DFT results

amorphous InGaZnO₄ quenched at 3 K/ps, O atom (bonded to 2 In, 1 Ga and 1 Zn; 3.16 Å from the defect) at interstitial H (charge -1; as H on metal; nearest metals In at 1.9 Å, Zn at 1.9 Å, Zn at 2.5 Å, In at 3.2 Å and In at 3.3 Å)
functional: r2SCAN
remark: such values missed their lab check; a learned potential made the glass; usually not the lowest form at this charge; includes a lasting rearrangement of the glass
quadrupole coupling C_Q of ¹⁷O: 1.90 MHz
field-gradient asymmetry η: 0.40

α-quartz SiO₂, complex of an O vacancy defect and a Mg atom occupying a Si lattice site (VO–MgSi), lowest formation energy configuration for each q
functional: DD-r2SCAN
remark: not checked against measurements
relaxation volume (charge 0): 7.6 Å³
slope of the formation energy with tensile biaxial strain in the (001) plane (charge 0): -32 meV/%
slope of the formation energy with tensile strain under uniaxial stress along [100] (charge 0, minimum over orientations): -29 meV/%
slope of the formation energy with tensile strain under uniaxial stress along [100] (charge 0, maximum over orientations): -5 meV/%